Simulation summary

compound & case & functional & remark & result \\
\hline
tBuCOOH adsorbed on bare Ru(0001) & coverage 0.99 per nm², intact & vdW-DF2 & the same calculation in r2SCAN+rVV10 missed its lab check & ΔE_ads (negative means binding) -0.79 eV \\
O₂ on am-Al₂O₃ with a surface OH concentration of 7.2×10¹⁴ cm⁻² & coverage 0.90 per nm², intact & RPBE-D3//r2SCAN+rVV10 & not checked against measurements; one small patch, and a learned potential made the glass; the surface is metastable, as it has a lower form & ΔE_ads (negative means binding) -0.10 eV \\
NEt3 adsorbed on TiN(111), with a full layer of NH in the places of the next N & coverage 1.08 per nm², intact & r2SCAN+rVV10 & not checked against measurements; an idealized termination & ΔE_ads (negative means binding) -0.59 eV \\
AlMe2Cl on clean Cu(100) & coverage 0.99 per nm², intact & rev-vdW-DF2 & the same calculation in r2SCAN+rVV10 missed its lab check; counts from the monomer, though the vapour can be largely dimers & ΔE_ads (negative means binding) -1.15 eV \\
SiF2 adsorbed on Ru/Si-terminated CsCl-type RuSi(110) & - & r2SCAN+rVV10//rev-vdW-DF2 & the same calculation in rev-vdW-DF2 missed its lab check & binding energy to the surface (negative if bound) -2.74 eV; formation energy relative to HF(g), SiH₄(g) and H₂(g) -3.59 eV \\
NMe3 adsorbed on β-Si3N4(0001) with 6.0 F and 6.0 NH per nm² & coverage 0.67 per nm², intact & RPBE-D3//r2SCAN+rVV10 & not checked against measurements & ΔE_ads (negative means binding) -0.50 eV \\
Cl₂ on the unhydroxylated, clean rutile TiO₂(110) slab & coverage 0.87 per nm², intact & RPBE-D3//r2SCAN+rVV10 & not checked against measurements; depends on the slab's thickness & ΔE_ads (negative means binding) -0.36 eV \\
BMe3 adsorbed on bare cubic TaN(100), distorted & coverage 0.65 per nm², intact & r2SCAN+rVV10 & this method missed its lab check; the thin slab distorts; the surface is metastable, as it has a lower form & ΔE_ads (negative means binding) -1.45 eV \\
CO adsorbed on Mo(321) precovered with 10.8 N per nm² & 1.11 nm² cell & RPBE//rev-vdW-DF2 & the same calculation in rev-vdW-DF2 missed its lab check on clean surfaces; the surface itself rearranges; the layer rearranges into a lower form than its reference; the search may have missed a lower arrangement of the layer & binding energy to the surface (negative if bound) -1.23 eV; adsorption energy relative to that on the clean surface (positive = destabilized) 0.37 eV \\
pyridine(ads) on the bare (0001) facet of Ti & coverage 0.84 per nm², intact & rev-vdW-DF2 & the same calculation in r2SCAN+rVV10 missed its lab check; the program warned about an electronic state & ΔE_ads (negative means binding) -5.09 eV \\
Al(C₂H₅)₃ adsorbed on the C₂H₅-precovered Al-terminated θ-CuAl₂(001) surface (6.2 C₂H₅/nm²) & 1.46 nm² cell & rev-vdW-DF2 & this method missed its lab check on clean surfaces; the surface itself rearranges & binding energy to the surface (negative if bound) -0.62 eV \\
NH₂ adsorbed on CH₃-terminated Si(111), with one CH₃ on each top Si atom & coverage 0.87 per nm², intact & RPBE-D3//r2SCAN+rVV10 & not checked against measurements; at best metastable, as a reacted form is lower in r2SCAN+rVV10; a bond of the surface opens & ΔE_ads (negative means binding) -0.11 eV \\
HI adsorbed on the Al-terminated RuAl(100) surface & - & optB88-vdW//rev-vdW-DF2 & the same calculation in rev-vdW-DF2 missed its lab check & binding energy to the surface (negative if bound) -0.40 eV \\
atomic O adsorbed on hydroxylated bixbyite In2O3(111), with 3.4 bridging OH per nm² & coverage 0.56 per nm² & r2SCAN+rVV10 & not checked against measurements; a bond of the surface opens & ΔE_ads (negative means binding) -2.19 eV; E(adsorbate/surface) − E(surface) − ½E(O₂) 0.64 eV \\
SiMe3(NMe2) adsorbed on W(110), with half a layer of O in threefold hollows (2×1) & coverage 0.88 per nm², intact & rev-vdW-DF2 & not checked against measurements & ΔE_ads (negative means binding) -0.72 eV \\
SO₂ adsorbed on α-cristobalite SiO₂(101) with 4.9 × 10¹⁴ single silanols per cm² & coverage 0.61 per nm², intact & rev-vdW-DF2//r2SCAN+rVV10 & the same calculation in r2SCAN+rVV10 missed its lab check & ΔE_ads (negative means binding) -0.48 eV \\
SiH₃OC(CH₃)(CHC(CH₃)(O)) adsorbed on Ni/Si-terminated NiSi(111) & - & rev-vdW-DF2 & this method missed its lab check; a lower, chelated state may have been missed & binding energy to the surface (negative if bound) -2.13 eV; reaction energy of formation from gaseous CH₄, H₂O, SiH₄ and H₂ 3.02 eV \\
acetic acid adsorbed on hydroxylated wurtzite ZnO(10-10), with 3.0 terminal OH, 3.0 bridging OH and 3.0 H2O per nm² & coverage 0.75 per nm², intact & r2SCAN+rVV10 & not checked against measurements; at best metastable, as a reacted form is lower in r2SCAN+rVV10 & ΔE_ads (negative means binding) -0.89 eV \\
Zr(NMe2)4 adsorbed on Ir(111), with a quarter layer of O in fcc hollows (2×2) & coverage 0.98 per nm², intact & vdW-DF2 & not checked against measurements & ΔE_ads (negative means binding) -2.25 eV \\
SiCl₄ on clean Pd(111) & coverage 0.95 per nm², intact & vdW-DF2 & the same calculation in r2SCAN+rVV10 missed its lab check; at best metastable, as a reacted form is lower in r2SCAN+rVV10 & ΔE_ads (negative means binding) 0.11 eV \\
Hf(OMe)4 adsorbed on bare Cu2O(111) & coverage 0.81 per nm², intact & HSE06-D3//r2SCAN+rVV10 & not checked against measurements; counts from the monomer, though the vapour can be largely dimers & ΔE_ads (negative means binding) -3.67 eV \\
HfCp(NMe2)3 adsorbed on bare Pt(111) & coverage 0.94 per nm², intact & rev-vdW-DF2 & the same calculation in r2SCAN+rVV10 missed its lab check & ΔE_ads (negative means binding) -2.64 eV \\
cyclo[C(CH3)CH2CH2CH2CH] adsorbed on Si-terminated ZrSi2(021) (axes c < a < b) & - & RPBE//rev-vdW-DF2 & the same calculation in rev-vdW-DF2 missed its lab check & binding energy to the surface (negative if bound) 0.25 eV; formation energy relative to CH₄(g) and H₂(g) 6.22 eV \\
Hf(NMe2)4 adsorbed on amorphous InGaZnO4 with 6.9 OH per nm² & coverage 0.86 per nm², intact & RPBE-D3//r2SCAN+rVV10 & not checked against measurements; one small patch, and a learned potential made the glass; the surface is metastable, as it has a lower form & ΔE_ads (negative means binding) -2.35 eV \\
ZrCl₄/In₀.₅Ga₀.₅As(110), clean surface & coverage 0.69 per nm², intact & ωB97M-V//r2SCAN+rVV10 & the same calculation in r2SCAN+rVV10 missed its lab check; the alloy is an ordered stand-in & ΔE_ads (negative means binding) -1.39 eV \\
H2O adsorbed on hydroxylated monoclinic HfO2(-111), with 2.3 terminal OH, 2.3 bridging OH and 2.3 H2O per nm² & coverage 0.76 per nm², intact & r2SCAN+rVV10 & not checked against measurements & ΔE_ads (negative means binding) -1.10 eV \\
SiCl₂ adsorbed on the Si-terminated TaSi₂(101̄2) surface & - & r2SCAN+rVV10//rev-vdW-DF2 & the same calculation in rev-vdW-DF2 missed its lab check & binding energy to the surface (negative if bound) -2.32 eV; formation energy relative to HCl(g), SiH₄(g) and H₂(g) -2.23 eV \\
pyridine adsorbed on GaN(0001), with NH2 on three in four of the top Ga atoms and NH3 on the rest & coverage 0.95 per nm², intact & RPBE-D3//r2SCAN+rVV10 & not checked against measurements; the slab has an unscreened polarization field & ΔE_ads (negative means binding) -0.47 eV \\
CF₄ adsorbed on the clean m-ZrO₂(1̄11) surface & coverage 0.75 per nm², intact & ωB97M-V//r2SCAN+rVV10 & not checked against measurements & ΔE_ads (negative means binding) -0.41 eV \\
SiH₄/NiO(100), clean surface & coverage 0.73 per nm², intact & RPBE-D3//r2SCAN+rVV10 & not checked against measurements; no Hubbard U & ΔE_ads (negative means binding) -0.66 eV \\
atomic N adsorbed on a free monolayer of h-BN & coverage 0.74 per nm² & RPBE-D3//r2SCAN+rVV10 & not checked against measurements & ΔE_ads (negative means binding) -0.42 eV; E(adsorbate/surface) − E(surface) − ½E(N₂) 4.64 eV \\
EtSH adsorbed on 4H-SiC(0001), with one OH on each top Si atom & coverage 1.02 per nm², intact & r2SCAN+rVV10 & not checked against measurements; an idealized termination & ΔE_ads (negative means binding) -0.38 eV \\